Sc at the Hf position (13-fold site) in Hf₆RhSn₂ [P6̄2m] (sublattice concentration 1/18) was studied in PBEsol, where its density of states within about 0.4 eV of the Fermi level equals 0.849 states/eV per atom.

Within PBEsol, a neutral P-on-Al antisite (site 2 of 6) in Al3NP2 [P3m1] (36-atom cell, from the pure elements) is found to have a formation energy of 1.98 eV.

Within optPBE-vdW, Co7Cu2Ag [Amm2] (remark: doubtful: it includes the strain energy of another functional's geometry) is found to have an energy of mixing from Co7Ag3 and Co7Cu3 in the Amm2 structure of 7.220 meV/atom.

Cd at the Li position (site 1 of 2) in Li₂TaO₃ [Fddd] (12.5% Cd doping) was studied in HSE06 (remark: doubtful: a missing or small moment may come from starting with too little spin, or none), where its computed gap between filled and empty levels equals 0.000 eV.

A (101)-oriented surface of Cu₂CoBr₄ [I4̄2m] (4.9 Å thick) was studied in HSE06, where its surface energy equals 0.07 J/m2.

Within DD-RSH-CAM, Ni at the B position in BaBOF₃ [P2₁/c] (sublattice concentration 1/8) is found to have a computed gap between filled and empty levels of 8.287 eV, a net spin moment of the cell of 3 μB and a largest spin moment on one atom of 2.456 μB.

The (100) surface of CaSnO3 [Pnma] (11.4 Å film) was studied in LDA (remark: doubtful: it includes the strain energy of another functional's geometry), where its surface energy equals 1.56 J/m2.

A (001)-oriented surface of Ti₂Sn [I4/mmm] (13.5 Å thick) was studied in LDA, where its surface energy equals 2.99 J/m2.